Q: What does r2SCAN shifted to the HSE06 gap give for GaAlS3 (Pnma)?
A: The refractive index at 589 nm for light polarized along a is 2.40, the refractive index along the b axis at 589 nm is 2.39 and the index of refraction along c at a wavelength of 589 nm is 2.37.

Task: estimate the r2SCAN result for rhombohedral Li6UO6 (hexalithium uranate) (R-3m).
Answer: O-site Vzz 1.08 ×10²¹ V/m², asymmetry parameter of the electric field gradient at O 0.91, magnitude of the O quadrupole coupling constant 0.668 MHz and O NQR frequency ν_NQR (highest line) 0.179 MHz